DFT results

| compound | symmetry | theory | remark | heat of formation [eV/atom] |
|---|---|---|---|---|
| Y$_3$Si | #221 | DFT-r2SCAN | - | -0.25 |
| TiNb2Al | P42/mmc | DFT-HSE06 | - | -0.23 |
| Sn3GeS8 | C2 | DFT (LDA) | doubtful: it relaxed to a cell whose proportions differ from the given one's by over 8% | -0.39 |
| ScPd$_2$Cu | #139 | PET-OMat-S (machine-learned potential) | - | -0.69 |
| Ta$_2$S$_5$ | #65 | DFT-r2SCAN | - | -0.78 |
| Na$_2$PbOTe | #123 | DFT-r2SCAN | - | -1.15 |
| V3PtN | Pmmm | MS-PBEl | doubtful: it includes the strain energy of another functional's geometry | -0.74 |
| Ca2YS3 | P-3m1 | DFT-PBEsol | - | -2.20 |
| Ca$_4$Ag$_3$AuP$_4$ | #44 | SevenNet-l3i5 (machine-learned potential) | - | -0.79 |
| ScRhCuAu | #47 | DFT (LDA) | doubtful: it includes the strain energy of another functional's geometry | -0.64 |
| KGaTe$_2$ | #140 | SevenNet-0 (machine-learned potential) | - | -0.72 |
| Ti5W4 | P-3m1 | DFT-HSE06 | - | 0.10 |